Computed values

- Sc10Ga3As3 (space group P-62m), Ge substituting for Ga, 1 in 6: DFT-r2SCAN cell length a 7.933 Å, lattice parameter c 5.888 Å, mean dopant–neighbour distance over the 11 closest atoms 2.997 Å, relative change in volume per atom -0.334 %
- TiCo2B4 (space group Immm), neutral B vacancy (3-fold site), 35-atom cell: DFT-PBEsol DOS near EF (about ±0.4 eV) 0.561 states/eV per atom
- Ca₂TeCl₂ (space group P-3m1, no. 164): DFT (LDA) mean atomic volume 25.8 Å³ per atom
- tantalum vanadium tungsten silicide (TaVWSi₆) (space group Fmm2, no. 42), (010) facet, t_film = 4.0 Å: DFT-PBEsol γ_surf 2.41 J m-2